Relaxed structures from a DFT study of an ordered alloy with Pt on 1 of 16 Cu sites in Cu (Fm-3m); neutral Cu15Pt cell of symmetry Im-3m, in tension along [110]

They can include metastable forms, forms that only their symmetry keeps from distorting, and reference structures, such as a clean host or a free molecule. Many lattices were held, and may come from another functional.

The crystal with its guest (Cu15Pt), relaxed in r2SCAN with the lattice free:
{"group": "Im-3m", "cell": {"a": 7.206}, "sites": [["Cu", "6b", 0, 0, 0.5], ["Cu", "24h", 0, 0.2534, 0.2534], ["Pt", "2a", 0, 0, 0]]}

The crystal with its guest (Cu15Pt), relaxed in r2SCAN with its tensile strain held at 1% and its other strains free:
{"group": "Fmmm", "cell": {"a": 7.147, "b": 10.204, "c": 10.293}, "sites": [["Cu", "4b", 0, 0, 0.5], ["Cu", "8c", 0, 0.25, 0.25], ["Cu", "8h", 0, 0.2468, 0.5], ["Cu", "8i", 0, 0, 0.2528], ["Cu", "32p", 0.2464, 0.1267, 0.3731], ["Pt", "4a", 0, 0, 0]]}

The crystal with its guest (Cu15Pt), relaxed in r2SCAN with its tensile strain held at 2.5% and its other strains free:
{"group": "Fmmm", "cell": {"a": 7.056, "b": 10.227, "c": 10.446}, "sites": [["Cu", "4b", 0, 0, 0.5], ["Cu", "8c", 0, 0.25, 0.25], ["Cu", "8h", 0, 0.2472, 0.5], ["Cu", "8i", 0, 0, 0.2518], ["Cu", "32p", 0.2461, 0.1267, 0.3729], ["Pt", "4a", 0, 0, 0]]}

The crystal with its guest (Cu15Pt), relaxed in r2SCAN with its tensile strain held at 5% and its other strains free:
{"group": "Fmmm", "cell": {"a": 6.893, "b": 10.272, "c": 10.701}, "sites": [["Cu", "4b", 0, 0, 0.5], ["Cu", "8c", 0, 0.25, 0.25], ["Cu", "8h", 0, 0.2479, 0.5], ["Cu", "8i", 0, 0, 0.2501], ["Cu", "32p", 0.2453, 0.1267, 0.3726], ["Pt", "4a", 0, 0, 0]]}

The crystal with its guest (Cu15Pt), relaxed in r2SCAN with its tensile strain held at 10% and its other strains free:
{"group": "Fmmm", "cell": {"a": 6.495, "b": 10.432, "c": 11.211}, "sites": [["Cu", "4b", 0, 0, 0.5], ["Cu", "8c", 0, 0.25, 0.25], ["Cu", "8h", 0, 0.25, 0], ["Cu", "8i", 0, 0, 0.2465], ["Cu", "32p", 0.2425, 0.1268, 0.372], ["Pt", "4a", 0, 0, 0]]}

The crystal with its guest (Cu15Pt), relaxed in r2SCAN with its tensile strain held at 6.25% and its other strains free:
{"group": "Fmmm", "cell": {"a": 6.803, "b": 10.303, "c": 10.828}, "sites": [["Cu", "4b", 0, 0, 0.5], ["Cu", "8c", 0, 0.25, 0.25], ["Cu", "8h", 0, 0.2483, 0.5], ["Cu", "8i", 0, 0, 0.2492], ["Cu", "32p", 0.2447, 0.1267, 0.3724], ["Pt", "4a", 0, 0, 0]]}

The crystal with its guest (Cu15Pt), relaxed in r2SCAN with its tensile strain held at 8.75% and its other strains free:
{"group": "Fmmm", "cell": {"a": 6.61, "b": 10.377, "c": 11.083}, "sites": [["Cu", "4b", 0, 0, 0.5], ["Cu", "8c", 0, 0.25, 0.25], ["Cu", "8h", 0, 0.2494, 0.5], ["Cu", "8i", 0, 0, 0.2474], ["Cu", "32p", 0.2433, 0.1267, 0.3722], ["Pt", "4a", 0, 0, 0]]}

The crystal with its guest (Cu15Pt), relaxed in r2SCAN with its tensile strain held at 7.5% and its other strains free:
{"group": "Fmmm", "cell": {"a": 6.709, "b": 10.336, "c": 10.956}, "sites": [["Cu", "4b", 0, 0, 0.5], ["Cu", "8c", 0, 0.25, 0.25], ["Cu", "8h", 0, 0.2488, 0.5], ["Cu", "8i", 0, 0, 0.2482], ["Cu", "32p", 0.2441, 0.1267, 0.3723], ["Pt", "4a", 0, 0, 0]]}

The crystal with its guest (Cu15Pt), relaxed in PBEsol with the lattice free:
{"group": "Im-3m", "cell": {"a": 7.183}, "sites": [["Cu", "6b", 0, 0, 0.5], ["Cu", "24h", 0, 0.2532, 0.2532], ["Pt", "2a", 0, 0, 0]]}

The crystal with its guest (Cu15Pt), relaxed in PBEsol with its tensile strain held at 1% and its other strains free:
{"group": "Fmmm", "cell": {"a": 7.125, "b": 10.17, "c": 10.259}, "sites": [["Cu", "4b", 0, 0, 0.5], ["Cu", "8c", 0, 0.25, 0.25], ["Cu", "8h", 0, 0.247, 0.5], ["Cu", "8i", 0, 0, 0.2526], ["Cu", "32p", 0.2466, 0.1266, 0.3732], ["Pt", "4a", 0, 0, 0]]}

The crystal with its guest (Cu15Pt), relaxed in PBEsol with its tensile strain held at 2.5% and its other strains free:
{"group": "Fmmm", "cell": {"a": 7.036, "b": 10.192, "c": 10.412}, "sites": [["Cu", "4b", 0, 0, 0.5], ["Cu", "8c", 0, 0.25, 0.25], ["Cu", "8h", 0, 0.2473, 0.5], ["Cu", "8i", 0, 0, 0.2516], ["Cu", "32p", 0.2463, 0.1266, 0.3731], ["Pt", "4a", 0, 0, 0]]}

The crystal with its guest (Cu15Pt), relaxed in PBEsol with its tensile strain held at 5% and its other strains free:
{"group": "Fmmm", "cell": {"a": 6.872, "b": 10.234, "c": 10.666}, "sites": [["Cu", "4b", 0, 0, 0.5], ["Cu", "8c", 0, 0.25, 0.25], ["Cu", "8h", 0, 0.2481, 0.5], ["Cu", "8i", 0, 0, 0.2498], ["Cu", "32p", 0.2453, 0.1266, 0.3727], ["Pt", "4a", 0, 0, 0]]}

The crystal with its guest (Cu15Pt), relaxed in PBEsol with its tensile strain held at 10% and its other strains free:
{"group": "Fmmm", "cell": {"a": 6.489, "b": 10.38, "c": 11.174}, "sites": [["Cu", "4b", 0, 0, 0.5], ["Cu", "8c", 0, 0.25, 0.25], ["Cu", "8h", 0, 0.2499, 0], ["Cu", "8i", 0, 0, 0.2463], ["Cu", "32p", 0.2427, 0.1267, 0.3722], ["Pt", "4a", 0, 0, 0]]}

The crystal with its guest (Cu15Pt), relaxed in PBEsol with its tensile strain held at 6.25% and its other strains free:
{"group": "Fmmm", "cell": {"a": 6.789, "b": 10.26, "c": 10.793}, "sites": [["Cu", "4b", 0, 0, 0.5], ["Cu", "8c", 0, 0.25, 0.25], ["Cu", "8h", 0, 0.2484, 0.5], ["Cu", "8i", 0, 0, 0.2489], ["Cu", "32p", 0.2449, 0.1266, 0.3726], ["Pt", "4a", 0, 0, 0]]}

The crystal with its guest (Cu15Pt), relaxed in PBEsol with its tensile strain held at 8.75% and its other strains free:
{"group": "Fmmm", "cell": {"a": 6.598, "b": 10.328, "c": 11.047}, "sites": [["Cu", "4b", 0, 0, 0.5], ["Cu", "8c", 0, 0.25, 0.25], ["Cu", "8h", 0, 0.2494, 0.5], ["Cu", "8i", 0, 0, 0.2471], ["Cu", "32p", 0.2435, 0.1267, 0.3723], ["Pt", "4a", 0, 0, 0]]}

The crystal with its guest (Cu15Pt), relaxed in PBEsol with its tensile strain held at 7.5% and its other strains free:
{"group": "Fmmm", "cell": {"a": 6.698, "b": 10.291, "c": 10.92}, "sites": [["Cu", "4b", 0, 0, 0.5], ["Cu", "8c", 0, 0.25, 0.25], ["Cu", "8h", 0, 0.2489, 0.5], ["Cu", "8i", 0, 0, 0.2481], ["Cu", "32p", 0.2443, 0.1266, 0.3724], ["Pt", "4a", 0, 0, 0]]}

The crystal with its guest (Cu15Pt), relaxed in RPBE with the lattice free:
{"group": "Im-3m", "cell": {"a": 7.395}, "sites": [["Cu", "6b", 0, 0, 0.5], ["Cu", "24h", 0, 0.2527, 0.2527], ["Pt", "2a", 0, 0, 0]]}

The crystal with its guest (Cu15Pt), relaxed in RPBE with its tensile strain held at 1% and its other strains free:
{"group": "Fmmm", "cell": {"a": 7.336, "b": 10.471, "c": 10.563}, "sites": [["Cu", "4b", 0, 0, 0.5], ["Cu", "8c", 0, 0.25, 0.25], ["Cu", "8h", 0, 0.2475, 0.5], ["Cu", "8i", 0, 0, 0.2521], ["Cu", "32p", 0.2471, 0.1263, 0.3735], ["Pt", "4a", 0, 0, 0]]}

The crystal with its guest (Cu15Pt), relaxed in RPBE with its tensile strain held at 2.5% and its other strains free:
{"group": "Fmmm", "cell": {"a": 7.247, "b": 10.489, "c": 10.72}, "sites": [["Cu", "4b", 0, 0, 0.5], ["Cu", "8c", 0, 0.25, 0.25], ["Cu", "8h", 0, 0.2478, 0.5], ["Cu", "8i", 0, 0, 0.2512], ["Cu", "32p", 0.2468, 0.1263, 0.3734], ["Pt", "4a", 0, 0, 0]]}

The crystal with its guest (Cu15Pt), relaxed in RPBE with its tensile strain held at 5% and its other strains free:
{"group": "Fmmm", "cell": {"a": 7.09, "b": 10.528, "c": 10.982}, "sites": [["Cu", "4b", 0, 0, 0.5], ["Cu", "8c", 0, 0.25, 0.25], ["Cu", "8h", 0, 0.2484, 0.5], ["Cu", "8i", 0, 0, 0.2496], ["Cu", "32p", 0.2461, 0.1263, 0.3731], ["Pt", "4a", 0, 0, 0]]}

The crystal with its guest (Cu15Pt), relaxed in RPBE with its tensile strain held at 10% and its other strains free:
{"group": "Fmmm", "cell": {"a": 6.705, "b": 10.666, "c": 11.505}, "sites": [["Cu", "4b", 0, 0, 0.5], ["Cu", "8c", 0, 0.25, 0.25], ["Cu", "8h", 0, 0.2497, 0], ["Cu", "8i", 0, 0, 0.2466], ["Cu", "32p", 0.2436, 0.1264, 0.3726], ["Pt", "4a", 0, 0, 0]]}

The crystal with its guest (Cu15Pt), relaxed in RPBE with its tensile strain held at 6.25% and its other strains free:
{"group": "Fmmm", "cell": {"a": 7.0, "b": 10.554, "c": 11.112}, "sites": [["Cu", "4b", 0, 0, 0.5], ["Cu", "8c", 0, 0.25, 0.25], ["Cu", "8h", 0, 0.2488, 0.5], ["Cu", "8i", 0, 0, 0.2488], ["Cu", "32p", 0.2455, 0.1263, 0.3729], ["Pt", "4a", 0, 0, 0]]}

The crystal with its guest (Cu15Pt), relaxed in RPBE with its tensile strain held at 8.75% and its other strains free:
{"group": "Fmmm", "cell": {"a": 6.817, "b": 10.614, "c": 11.374}, "sites": [["Cu", "4b", 0, 0, 0.5], ["Cu", "8c", 0, 0.25, 0.25], ["Cu", "8h", 0, 0.2497, 0.5], ["Cu", "8i", 0, 0, 0.2472], ["Cu", "32p", 0.2444, 0.1264, 0.3727], ["Pt", "4a", 0, 0, 0]]}

The crystal with its guest (Cu15Pt), relaxed in RPBE with its tensile strain held at 7.5% and its other strains free:
{"group": "Fmmm", "cell": {"a": 6.908, "b": 10.582, "c": 11.243}, "sites": [["Cu", "4b", 0, 0, 0.5], ["Cu", "8c", 0, 0.25, 0.25], ["Cu", "8h", 0, 0.2492, 0.5], ["Cu", "8i", 0, 0, 0.248], ["Cu", "32p", 0.245, 0.1264, 0.3728], ["Pt", "4a", 0, 0, 0]]}
